Calculated properties

S_O–Y_Hf in monoclinic hafnium(IV) oxide [P2_1/c] (charge 0, spin 1/2, on the O site with 3 Hf at a mean 2.08 Å, about C1 symmetry, nucleus: Hf with 6 O at 2.07 to 2.19 Å and 1 S at 2.46 Å, 2.46 Å from the atom with the most spin) was studied in r2SCAN on HSE06 geometries (remark: this charge is never the stable one; the isotropic part lacks core polarization), where its isotropic hyperfine coupling constant of ¹⁷⁷Hf equals -16.4 MHz and its ¹⁷⁷Hf dipolar HFC A_dip (A∥ = A_iso + 2A_dip) equals -0.82 MHz.